Simulation summary

With DFT-PBEsol, we obtain for InAlCO (space group P3m1) a unit-cell edge length a of 3.419 Å, a c of 5.403 Å, a density ρ of 5.156 g/cc, a mean nearest-neighbor separation of 1.993 Å, a d_min(Al–first shell) of 1.915 Å and a d_max from Al to its first coordination shell of 2.017 Å. With PBE+U, we obtain for the sodium zinc iron fluoride Na2ZnFeF7 (space group Ima2) a heat of formation of -2.8 eV/atom. Calculations on In2GaP2As (space group Imm2) with DFT-PBEsol (remark: without LO-TO splitting) yield a highest optical phonon frequency at Γ of 352 cm⁻¹. With DFT-PBE, we obtain for Ga2AlP2As (space group P3m1) a unit-cell edge length a of 3.947 Å, a c of 19.34 Å, a density ρ of 3.859 g/cc and a mean nearest-neighbor separation of 2.399 Å. Calculations on SnF2Br2 (space group Cmmm) (under biaxial strain of -2.4% in the (010) plane) with rVV10 yield a strain energy of 12.28 meV per atom and a direction-averaged in-plane stress σip (positive for tension) of -3.087 GPa. With DFT-PBEsol, we obtain for Cd3Mg4S4Se3 (space group R3m) a unit-cell edge length a of 4.136 Å, a c of 70.77 Å, a density ρ of 3.800 g/cc, a mean nearest-neighbor separation of 2.494 Å, a d_min(Se–first shell) of 2.546 Å and a d_max from Se to its first coordination shell of 2.635 Å. Calculations on Hg2Zn3S4Se (space group Imm2) with DFT-PBEsol yield a d_max from S to its first coordination shell of 2.538 Å. With vdW-DF-C09, we obtain for the tin cadmium selenide Sn3CdSe4 (space group C2/m) a heat of formation of -0.5 eV/atom. Calculations on InAlSb2 (space group P-4m2) (-0.5% uniaxial strain along [100]) with GW (G₀W₀@LDA) yield a calculated Eg (direct) of 0.958 eV. Calculations on Ba2PSbS6 (space group Fm-3m) with DFT (LDA) yield an electronic density of states near the Fermi level (within about 0.2 eV) of 0.455 states/eV per atom. Calculations on ordered HgS0.5Se0.5 (space group P3m1) (under biaxial strain of -2.4% in the (0001) plane) with Stillinger-Weber (force field) (remark: without LO-TO splitting) yield a highest optical phonon frequency at Γ of 345 cm⁻¹. With DFT-PBEsol, we obtain for the cobalt palladium silicide CoPdSi2 (space group P21) an average volume per atom of 12 Å³/atom.